ZrAg2 [I4/mmm, #139] by PET-OMAD-S (machine-learned potential) → volume 18 Å³ per atom
Sr2Ag (001) surface [C2/m, #12], 7.5 Å film by BEEF-vdW → theoretical band gap 0.0 eV
In6AlP2As5 [Cm, #8] by PBEsol+D3 → theoretical gap between filled and empty levels 0.114 eV
TiSnPt2Se8 [Cm, #8] by optB88-vdW (remark: doubtful: it includes the strain energy of another functional's geometry) → energy of formation -0.5 eV per atom